wurtzite GaN [P63mc], vacancy of Ga next to interstitial H, charge +1, spin 3/2, about Cs symmetry, nucleus: Ga with 4 N at 1.93 to 1.94 Å, 1.94 Å from the atom with the most spin, mean of 2 alike, the higher in isotropic coupling's size of 2 such by r²SCAN on HSE06 geometries (remark: a state with opposed spins is lower; the ground state is unsure) -> C<sub>Q</sub>(⁶⁹Ga) 10.7 MHz, N↑ − N↓ in the atom's Voronoi cell -0.006 electrons